Simulation summary

We ran DFT-PBEsol on a neutral Sc antisite on the Si site (ScSi) in thortveitite (Sc₂Si₂O₇) (space group C2/m, no. 12) (33-atom cell) and found that its net spin moment of the cell is 1 μB and its largest spin moment on one atom is 0.255 μB.
When substitutional N on the S site (NS) in PdSeS (space group P2₁/c, no. 14) (1 in 8) is calculated with r2SCAN+rVV10, the net spin moment of the cell is 1 μB and the largest spin moment on one atom is 0.342 μB.
When substitutional Si on the P site (SiP) (next to 3 Al and 1 Ga) in AlGa₂P₂As (space group P3m1, no. 156) (1 in 8) is calculated with DFT-PBEsol (remark: doubtful), the net spin moment of the cell is 0.000 μB and the largest spin moment on one atom is 0.000 μB.
When Bi substituting for Mg in Mg4SiGe (space group P4/mmm) (1 in 16) is calculated with DFT-r2SCAN (remark: doubtful), the net spin moment of the cell is 0.200 μB and the largest spin moment on one atom is 0.009 μB.
We ran RPBE on substitutional F on the O site (FO) in cuprite Cu₂O (1 in 8) (remark: doubtful) and found that its net spin moment of the cell is 0.001 μB and its largest spin moment on one atom is 0.000 μB.
We ran DFT-PBE on a neutral Zn vacancy in MgZn4O5 (space group I-4) (30-atom cell) and found that its net spin moment of the cell is 2 μB and its largest spin moment on one atom is 0.297 μB.
When substitutional Ir on the Ru site (IrRu) in RuLiF₆ (space group R3̄, no. 148) (1 in 4) is calculated with DFT-r2SCAN, the net spin moment of the cell is 11 μB and the largest spin moment on one atom is 2.213 μB.
We ran DFT-r2SCAN on In substituting for Ti (site 2 of 2) in TiSiO4 (space group P2) (1 in 6) and found that its net spin moment of the cell is 1 μB and its largest spin moment on one atom is 0.138 μB.